bare Ru(0001) versus methylated amorphous SiO2 (a model of SiOCH), with 2.8 Si-CH3 and 1.4 OH per nm², initial uptake of RuO4 after the inhibitor (dimethylamino)trimethylsilane (100 Pa; a full layer wherever it stays), precursor gas at 10 Pa by transition-state theory on r2SCAN+rVV10 (no better than guessing on published processes) (remark: this method missed its lab check on sticking probabilities; first steps on ideal surfaces, not a film's selectivity; one patch of a glass that a learned potential made; the slab may have a lower form; this approach missed its lab check on selectivity; uptake on Ru(0001) may be too high; uptake on SiOCH is rough) → log10 of the uptake rate on Ru(0001) over that on SiOCH (150 °C) 12.6, log10 of the uptake rate on Ru(0001) over that on SiOCH (250 °C) 11.0, log10 of the uptake rate on Ru(0001) over that on SiOCH (350 °C) 10.7